Calculated properties

1. Al₀.₆₇Sc₀.₃₃N:Ga (33.3 cat%), layered hexagonal structure with the layers fixed flat, zero stress, one Sc₁₆Al₁₆Ga₁₆N₄₈ special quasirandom structure (SQS): r²SCAN+rVV10 (remark: not checked against measurements) total energy relative to the wurtzite structure 149.6 meV per formula unit
2. Langmuir–Hinshelwood step H₂* + Br* → HBr* + H* on Al-terminated Al₃Ta(110): r²SCAN+rVV10//rev-vdW-DF2 (remark: the same calculation in rev-vdW-DF2 missed its lab check) activation energy relative to the separately adsorbed reactants 1.60 eV
3. Ni₃N (P6₃22, No. 182), after r2SCAN structural relaxation: LAK + Boltzmann transport with a constant mean free path (remark: the same calculation in r2SCAN missed its lab check; so anisotropic that a polycrystal's value can lie far from the mean) Hall carrier density at 295 K from the absolute value of the average Hall coefficient 1.71 ×10²² cm⁻³, Hall mobility at 295 K normalized to a 1 nm mean free path 2.47 cm²/Vs
4. surface dissociation step HCN* + * → CH* + N* on Al/Rh-terminated RhAl(110): r²SCAN+rVV10//rev-vdW-DF2 (remark: not checked against measurements) reaction energy E_rxn, non-interacting separate adsorbates 0.74 eV
5. amorphous Ga-Zn oxide (Ga:Zn = 2:1), O atom (neighbours Ga at 1.89 Å (which has 3 O), Ga at 1.92 Å (4 O), Ga at 1.92 Å (4 O); 2.55 Å from the defect) at an O vacancy (charge +1; the missing O was bonded to 2 Ga and 1 Zn; nearest metals Ga at 1.4 Å, Ga at 1.8 Å, Zn at 2.6 Å, Ga at 3.5 Å and Zn at 3.6 Å): LAK on r²SCAN geometries (remark: not checked against measurements; a learned potential made the glass; this form is never the stable one in HSE06) one-third of the trace of the ¹⁷O hyperfine tensor -51.5 MHz, ¹⁷O HFC tensor principal value of least magnitude -39.5 MHz, ¹⁷O hyperfine principal value (intermediate in magnitude) -39.7 MHz, largest-magnitude principal value of the ¹⁷O hyperfine tensor -75.5 MHz
6. adsorbate-free Co (0001) facet, surface Co atom (bonded to 9 Co, and to O of the adsorbate; level with the adsorbate-free surface's top heavy atom; one of 2 alike) beside reacted MoOCl4 (split into Cl2MoO (on Co) and 2 × Cl (on Co)), surface coverage 1.19 nm⁻²: PBEsol ΔSCF on r²SCAN+rVV10 geometries (remark: its lab check passed, but had no case like this; other products may be lower; about the mean of a spin-split line) binding energy offset of the cobalt 2p3/2 photoemission peak from the substrate's own peak -0.16 eV
7. Al at the Σ17 (530)/[001] STGB of body-centered cubic Mo, solute at its minimum-energy site, area per solute 0.87 nm²: r2SCAN d_min(Al-Mo) at the Al solute 2.70 Å, Bader charge of the aluminum solute 0.93 e, Voronoi atomic volume of segregated Al 16.6 Å^3
8. ZrP (Fm-3m): r²SCAN + Boltzmann transport with electron-phonon scattering (remark: this method missed its lab check) phonon-limited electrical resistivity at 295 K 27.6 μΩ-cm, λ_mfp at 295 K, from ρλ/ρe-ph 3.43 nm